Computed values

At the r2SCAN + SOC level, RbPbInCl<sub>4</sub> (I4mm) shows a valence-band spin splitting of 0.00 meV, a spin splitting of the conduction band of 35 meV and a conduction-band spin-splitting constant α of 0.78 eV Å.
According to r2SCAN + SOC, Rb2Ni3S4 (P63/mmc) has a valence-band spin splitting of 0.00 meV, an α (VB spin splitting) of 0.00 eV Å, a spin splitting of the conduction band of 0.00 meV and a conduction-band spin-splitting constant α of 0.00 eV Å.
According to r2SCAN + SOC, BaCaPtO3 (C2/m) has a valence-band spin splitting of 0.00 meV, an α (VB spin splitting) of 0.00 eV Å, a spin splitting of the conduction band of 0.00 meV and a conduction-band spin-splitting constant α of 0.00 eV Å.
At the r2SCAN + SOC level, Ca<sub>5</sub>PbBr<sub>12</sub> (C2/m) shows a valence-band spin splitting of 0.00 meV, an α (VB spin splitting) of 0.00 eV Å, a spin splitting of the conduction band of 0.00 meV and a conduction-band spin-splitting constant α of 0.00 eV Å.
At the r2SCAN + SOC level, HgPdBr<sub>6</sub> (C2/m) shows a valence-band spin splitting of 0.00 meV, an α (VB spin splitting) of 0.00 eV Å, a spin splitting of the conduction band of 0.00 meV and a conduction-band spin-splitting constant α of 0.00 eV Å.
At the r2SCAN + SOC level, Sr<sub>2</sub>TaO<sub>3</sub>N (Cmcm) shows a valence-band spin splitting of 0.00 meV, an α (VB spin splitting) of 0.00 eV Å, a spin splitting of the conduction band of 0.00 meV and a conduction-band spin-splitting constant α of 0.00 eV Å.
According to r2SCAN + SOC, Cs<sub>2</sub>SrMgI<sub>6</sub> (Fm-3m) has a valence-band spin splitting of 0.00 meV, an α (VB spin splitting) of 0.00 eV Å, a spin splitting of the conduction band of 0.00 meV and a conduction-band spin-splitting constant α of 0.00 eV Å.
At the r2SCAN + SOC level, LaAuS<sub>2</sub> (Pnnm) shows a valence-band spin splitting of 0.00 meV, an α (VB spin splitting) of 0.00 eV Å, a spin splitting of the conduction band of 0.00 meV and a conduction-band spin-splitting constant α of 0.00 eV Å.
According to r2SCAN + SOC, Sr<sub>2</sub>ScO<sub>3</sub>Cl (P4/nmm) has a valence-band spin splitting of 0.00 meV, an α (VB spin splitting) of 0.00 eV Å, a spin splitting of the conduction band of 0.00 meV and a conduction-band spin-splitting constant α of 0.00 eV Å.
According to r2SCAN + SOC, C15H13ClN2O2S (P-1) has a valence-band spin splitting of 0.00 meV, an α (VB spin splitting) of 0.00 eV Å, a spin splitting of the conduction band of 0.00 meV and a conduction-band spin-splitting constant α of 0.00 eV Å.
At the r2SCAN + SOC level, Sc<sub>3</sub>AlSe<sub>6</sub> (Cmc2<sub>1</sub>) shows a valence-band spin splitting of 0.00 meV, an α (VB spin splitting) of 0.08 eV Å and a spin splitting of the conduction band of 0.00 meV.
According to r2SCAN + SOC, C<sub>7</sub>H<sub>9</sub>NO<sub>3</sub> (P2<sub>1</sub>2<sub>1</sub>2<sub>1</sub>) has a valence-band spin splitting of 0.00 meV and a spin splitting of the conduction band of 0.00 meV.
At the r2SCAN + SOC level, SrAg2SnSe3S (P1) shows a valence-band spin splitting of 0.00 meV, a spin splitting of the conduction band of 0.00 meV and a conduction-band spin-splitting constant α of 0.12 eV Å.
According to r2SCAN + SOC, CaMgAsBr (R-3m) has a valence-band spin splitting of 0.00 meV, an α (VB spin splitting) of 0.00 eV Å, a spin splitting of the conduction band of 0.00 meV and a conduction-band spin-splitting constant α of 0.00 eV Å.
According to r2SCAN + SOC, K<sub>3</sub>GeF<sub>7</sub> (P4/mbm) has a valence-band spin splitting of 0.00 meV, an α (VB spin splitting) of 0.00 eV Å, a spin splitting of the conduction band of 0.00 meV and a conduction-band spin-splitting constant α of 0.00 eV Å.
At the r2SCAN + SOC level, Cs<sub>2</sub>LiScSb<sub>2</sub> (Ibam) shows a valence-band spin splitting of 0.00 meV, an α (VB spin splitting) of 0.00 eV Å, a spin splitting of the conduction band of 0.00 meV and a conduction-band spin-splitting constant α of 0.00 eV Å.
According to r2SCAN + SOC, K2SrZrSe4 (P2/m) has a valence-band spin splitting of 0.00 meV, an α (VB spin splitting) of 0.00 eV Å, a spin splitting of the conduction band of 0.00 meV and a conduction-band spin-splitting constant α of 0.00 eV Å.
At the r2SCAN + SOC level, TiCoBeGa (F-43m) shows a valence-band spin splitting of 0.00 meV, an α (VB spin splitting) of 0.06 eV Å and a spin splitting of the conduction band of 0.00 meV.
According to r2SCAN + SOC, BiCrO<sub>4</sub>F (C2/m) has a valence-band spin splitting of 0.00 meV, an α (VB spin splitting) of 0.00 eV Å, a spin splitting of the conduction band of 0.00 meV and a conduction-band spin-splitting constant α of 0.00 eV Å.
According to r2SCAN + SOC, ordered BiSI<sub>0.5</sub>Cl<sub>0.5</sub> (Pmm2) has a valence-band spin splitting of 220 meV and a spin splitting of the conduction band of 270 meV.
According to r2SCAN + SOC, YSbF8 (P21/m) has a valence-band spin splitting of 0.00 meV, an α (VB spin splitting) of 0.00 eV Å, a spin splitting of the conduction band of 0.00 meV and a conduction-band spin-splitting constant α of 0.00 eV Å.
According to r2SCAN + SOC, AlSnBrCl4 (C2/m) has a valence-band spin splitting of 0.00 meV, an α (VB spin splitting) of 0.00 eV Å, a spin splitting of the conduction band of 0.00 meV and a conduction-band spin-splitting constant α of 0.00 eV Å.
At the r2SCAN + SOC level, Cs2CdCl3F (Immm) shows a valence-band spin splitting of 0.00 meV, an α (VB spin splitting) of 0.00 eV Å, a spin splitting of the conduction band of 0.00 meV and a conduction-band spin-splitting constant α of 0.00 eV Å.
At the r2SCAN + SOC level, C<sub>8</sub>H<sub>8</sub>O<sub>5</sub> (P-1) shows a valence-band spin splitting of 0.00 meV, an α (VB spin splitting) of 0.00 eV Å, a spin splitting of the conduction band of 0.00 meV and a conduction-band spin-splitting constant α of 0.00 eV Å.
At the r2SCAN + SOC level, C<sub>15</sub>H<sub>10</sub>Cl<sub>2</sub>N<sub>2</sub>O<sub>2</sub> (P-1) shows a valence-band spin splitting of 0.00 meV, an α (VB spin splitting) of 0.00 eV Å, a spin splitting of the conduction band of 0.00 meV and a conduction-band spin-splitting constant α of 0.00 eV Å.
At the r2SCAN + SOC level, K3Ag2PdF9 (P-3m1) shows a valence-band spin splitting of 0.00 meV, an α (VB spin splitting) of 0.00 eV Å, a spin splitting of the conduction band of 0.00 meV and a conduction-band spin-splitting constant α of 0.00 eV Å.
At the r2SCAN + SOC level, Tl<sub>3</sub>SrCd<sub>2</sub>F<sub>9</sub> (P-3m1) shows a valence-band spin splitting of 0.00 meV, an α (VB spin splitting) of 0.00 eV Å, a spin splitting of the conduction band of 0.00 meV and a conduction-band spin-splitting constant α of 0.00 eV Å.
At the r2SCAN + SOC level, C<sub>18</sub>H<sub>24</sub>N<sub>2</sub>O<sub>10</sub>S<sub>2</sub> (P-1) shows a valence-band spin splitting of 0.00 meV, an α (VB spin splitting) of 0.00 eV Å, a spin splitting of the conduction band of 0.00 meV and a conduction-band spin-splitting constant α of 0.00 eV Å.
At the r2SCAN + SOC level, RbK₂YF₆ (P2₁/c, No. 14) shows a valence-band spin splitting of 0.00 meV, an α (VB spin splitting) of 0.00 eV Å, a spin splitting of the conduction band of 0.00 meV and a conduction-band spin-splitting constant α of 0.00 eV Å.
According to r2SCAN + SOC, Ca<sub>2</sub>SeCl<sub>2</sub> (R-3m) has a valence-band spin splitting of 0.00 meV, an α (VB spin splitting) of 0.00 eV Å, a spin splitting of the conduction band of 0.00 meV and a conduction-band spin-splitting constant α of 0.00 eV Å.
At the r2SCAN + SOC level, C<sub>6</sub>H<sub>13</sub>InO<sub>3</sub> (P1) shows a valence-band spin splitting of 5 meV and a spin splitting of the conduction band of 0.00 meV.
According to r2SCAN + SOC, PtP<sub>2</sub>O<sub>7</sub> (P2<sub>1</sub>/c) has a valence-band spin splitting of 0.00 meV, an α (VB spin splitting) of 0.00 eV Å, a spin splitting of the conduction band of 0.00 meV and a conduction-band spin-splitting constant α of 0.00 eV Å.